First-principles data

compound	case	method	remark	greatest force pulling the departing fragment back [eV/Å]	rise of the departing fragment at the greatest force [Å]
Si$_{0.5}$Ge$_{0.5}$(100)-2×1:H (one per dimer atom) after H→F exchange at 4.9 per nm²	recoil ejection of F from the surface, kick along the outward normal to the F atom, which has 1 F-Si bond to the surface and is outermost, 1.22 nm² cell at 0 K, one trajectory after a recoil of 5.167 eV, the departing fragment being the kicked atoms with any ligands that hung on them, less any that have broken away	r2SCAN molecular dynamics	may be off, as the trajectory didn't conserve energy well	4.45	1.41
rearranged form of fluorinated monoclinic HfO2(-111), with F, then modified (O replaced by 2 F: 1.5 per nm²)	recoil ejection of HfF5 from the surface, E$_{kick}$ = 13.84 eV away from the surface along its normal, on HfF$_{5}$ as a whole incl. bridging ligands, single run, 2 Hf-O, 1 Hf-F and 5 F-Hf anchoring bonds, Hf 3.77 Å below the topmost atom, 1.31 nm² cell, 0 K, fragment tracked as kicked atoms with attached ligands, dissociated ones removed	r2SCAN molecular dynamics	may be off, as the trajectory didn't conserve energy well	6.37	0.90